{"formula": "adsorbate-free Rh(111)", "case": "surface Rh atom (bonded to 9 Rh, and to Co of the adsorbate; level with the adsorbate-free surface's top heavy atom) beside the adsorbed product of the step CoCp(CO)2 → Co(C5H5)(CO)* + CO*, surface coverage 1.01 nm⁻²", "xc": "r2SCAN ΔSCF on r2SCAN+rVV10 geometries", "remark": "its lab check passed, but had no case like this; the product may have lower forms", "core-level Rh 3d5/2 binding energy (from the Fermi level, calibrated to one measured line) [eV]": 307.06, "core-level Rh 3d5/2 binding-energy shift (relative to the substrate's own line) [eV]": -0.16, "initial-state part of the Rh 3d5/2 shift (relative to the substrate's own line) [eV]": -0.25, "final-state (screening) part of the Rh 3d5/2 shift (relative to the substrate's own line) [eV]": 0.09}